Simulation summary

InP [F-43m], ordered alloy with Y on 1 of 8 In sites, neutral In7YP8 cell of symmetry F-43m, in tension along [111], other stresses relaxed / DFT-r2SCAN / volume change (at 1% tensile strain) 0.4 % / volume change (at 2.5% tensile strain) 1.2 % / volume change (at 5% tensile strain) 2.4 % / volume change (at 7.5% tensile strain) 3.7 % / volume change (at 10% tensile strain) 5.2 % / volume change (at 12.5% tensile strain) 6.8 %